| Compound | Symmetry | System | Functional | Density of electronic states g(E) within roughly 0.4 eV on either side of the Fermi level [states/eV per atom] |
|---|---|---|---|---|
| CaMg14Nb | P-6m2 | - | DFT (PBEsol) | 0.592 |
| Sn2CGe | P3m1 | Bi-on-Ge substitution, 1-in-9 replacement | PW91 | 0.275 |